Calculated properties

Within LAK on r2SCAN geometries, the 96 O atoms in low-density a-InGaZnO4 (ρ = 4.75 g/cm³) (defect-free, quenched sample 5) (remark: such values missed their lab check; a learned potential made the glass) is found to have a mean size of the quadrupole coupling C_Q of ¹⁷O (over all) of 3.67 MHz, a mean size of the quadrupole coupling C_Q of ¹⁷O (over the 66 bonded to 3 metals) of 4.31 MHz and a mean size of the quadrupole coupling C_Q of ¹⁷O (over the 30 bonded to 4 metals) of 2.27 MHz.
An In atom (bonded to 6 O; 3.93 Å from the defect) at an O vacancy (charge +2; the missing O was bonded to 2 In, 1 Ga and 1 Zn; nearest metals Zn at 2.0 Å, In at 2.2 Å, Ga at 2.3 Å, In at 2.6 Å and Zn at 3.1 Å) in amorphous In-Ga-Zn oxide (In:Ga:Zn = 4:2:3) was studied in r2SCAN (remark: not checked against measurements; a learned potential made the glass; without the cell's charged background, about 0.2 eV higher per unit of positive charge; with the core hole its sign may differ), where its initial-state In 1s binding-energy shift (relative to its element's mean in the defect-free film) equals -0.22 eV and its initial-state In 1s binding-energy shift (relative to the same atom without the defect) equals 0.00 eV.
Within r2SCAN, an O atom (bonded to 2 In and 2 Zn at 1.93 to 2.24 Å) in amorphous In-Ga-Zn oxide (In:Ga:Zn = 5:1:3) (defect-free, quenched sample 3) (remark: such values missed their lab check; a learned potential made the glass) is found to have a quadrupole coupling C_Q of ¹⁷O of -2.79 MHz and a field-gradient asymmetry η of 0.60.
Within transition-state theory on optB88-vdW//r2SCAN+rVV10, the reaction Mo(CO)6 → Mo(CO)5* + CO on OH-terminated a-WO3 (4.1 OH/nm²) as a model for tungsten native oxide (1.46 nm² cell, gas at 10 Pa) (remark: not checked against measurements; one patch of a glass that a learned potential made) is found to have a log10 of the rate constant of desorption of the gaseous product in s⁻¹ (250 °C) of 12.9.
Within r2SCAN with HSE06 band edges, interstitial Ta in ferroelectric LiNbO3 [R3c] (in the growth that favours it most, with chemical potentials relative to the elements of -2.05 eV for Ta) (remark: a lower state may be missing; not checked against measurements) is found to have a formation energy with Fermi level at valence band top (charge +4) of -13.25 eV and a formation energy with Fermi level at valence band top (charge +3) of -8.86 eV.
the aqueous cleavage of the Ge-O bond of Ge(OH)3-OSiH3 (a cluster model of SiGe's oxide) by water (3 further explicit waters, in pure water, associative path) was studied in ωB97M-V/SMD//B3LYP-D4 (remark: this method missed its lab check; the change with temperature is unreliable), where its Gibbs energy barrier at 80 °C (largest rise from the reactants or any minimum reached first) equals 63.1 kJ/mol, its log10 of the Eyring rate per bond in s⁻¹ (80 °C, in pure water) equals 3.5, its Gibbs energy barrier at 160 °C (largest rise from the reactants or any minimum reached first) equals 79.6 kJ/mol and its log10 of the Eyring rate per bond in s⁻¹ (160 °C, in pure water) equals 3.4.
N on O's site next to interstitial H in bixbyite In2O3 [Ia-3] (charge 0) was studied in r2SCAN (remark: such values missed their lab check, which had only other elements), where its initial-state In 3d binding-energy shift from the perfect crystal (mean over 2 atoms 2.2 Å from the defect's centre) equals -0.04 eV, its initial-state In 3d binding-energy shift from the perfect crystal (one atom 2.3 Å from the defect's centre) equals -0.13 eV, its initial-state In 3d binding-energy shift from the perfect crystal (one atom 3.0 Å from the defect's centre) equals 0.26 eV, its initial-state In 3d binding-energy shift from the perfect crystal (one atom 3.3 Å from the defect's centre) equals -0.04 eV and its initial-state In 3d binding-energy shift from the perfect crystal (mean over 2 atoms 3.4 Å from the defect's centre) equals 0.01 eV.
SiMe3(OMe) adsorbed on TiN(111), with a full layer of O in the places of the next N, and H on one O in three (coverage 1.08 per nm², intact) was studied in r2SCAN+rVV10 (remark: an idealized termination), where its deformation energy of the surface equals 0.05 eV, its deformation energy of the adsorbate equals 0.05 eV, its interaction energy of the deformed adsorbate and surface equals -0.99 eV and its nonlocal dispersion term of the adsorption energy equals -0.42 eV.
the reaction SiClF3* → SiClF2* + F* on Si-terminated PtSi(011) (axes b < a < c) was studied in rev-vdW-DF2 (remark: this method missed its lab check), where its activation barrier from the adsorbed reactant equals 0.91 eV and its energy of the transition state relative to the gas-phase reactant equals 0.64 eV.
A surface Ru atom (bonded to 6 Al and 4 Ru, and to 2 C of the adsorbate; 0.1 Å above the adsorbate-free surface's top heavy atom; one of 2 alike) beside intact adsorbed HfCp(NMe2)3 on bare RuAl(110) surface (coverage 1.00 per nm²) was studied in r2SCAN ΔSCF on r2SCAN+rVV10 geometries (remark: its lab check passed, but had no case like this; partly dissociated, with a bond stretched by over 18%; its calibration, in a metal, may not carry over; at best metastable, as a reacted form is lower), where its core-level Ru 3d5/2 binding energy (from the Fermi level, calibrated to one measured line) equals 278.91 eV.
Within ωB97M-V/SMD//B3LYP-D4, H2O2 + Zn(OH)(OGa(OH)2(H2O))(H2O)2 = Zn(OH)(OOH)(H2O)2 + Ga(OH)3(H2O) (aqueous, left to right) (undissociated molecules at 1 mol/L in pure water, no explicit solvent) (remark: checked against only a few measurements) is found to have a Gibbs energy of reaction at 25 °C of 67.9 kJ/mol and an electronic energy of reaction of 89.3 kJ/mol.
Oxygen on a lattice site in diamond cubic silicon [Fd-3m] (charge -1, 1 unpaired electron, O relaxed off the site, like an interstitial beside a vacancy) was studied in PBEsol (remark: from a small supercell, whose images affect the defect strongly), where its distance from O to Si (the 2 nearest Si among the neighbors of O and of its starting site) equals 1.69 Å and its distance from O to Si (the 3rd to 4th nearest Si among the neighbors of O and of its starting site) equals 2.97 Å.